First-principles data

1. gas-phase pre-insertion complex of WOF4 and SiH2 leading to WO(SiH2F)F3, spin singlet: ωB97X-D3(BJ) S_rel (298 K, 1 bar, separated reactants as zero) -114.6 J/(mol K), O–Si bond length (additional bond between the reactants) 2.05 Å, Mayer bond order (MBO) of the additional O–Si bond linking the reactants 0.36, Hirshfeld fragment charge (first reactant) 0.18 e
2. gas-phase encounter complex of HfI4 and HOSiH2OSiH2OH leading to Hf(OSiH2OSiH2OH)I3 and HI, singlet; second reactant: a molecular model of a pair of neighbouring silanols; surface modeled: silica: ωB97X-D3(BJ) S_rel (298 K, 1 bar, separated reactants as zero) -206.3 J/(mol K), Hf–O bond length (additional bond between the reactants) 2.32 Å, Mayer bond order (MBO) of the additional Hf–O bond linking the reactants 0.36, Hirshfeld fragment charge (first reactant) -0.26 e